First-principles data

We ran HISS on Ga at the Si site near the SiO2-on-Al0.25Ga0.75N polar-face interfaces (5.8 Å into the amorphous SiO2 from interface 2, the N face, (000-1), of Al0.25Ga0.75N against SiO2, at a site bonded to 4 O) (remark: one site in one model; a metastable level in HSE06; includes a wider rearrangement of the stack; involves a charge at which the stack's own anions bond to each other; the same calculation in HSE06 missed its lab check) and found that its +1/0 CTL relative to the Al0.25Ga0.75N VBM is 1.25 eV.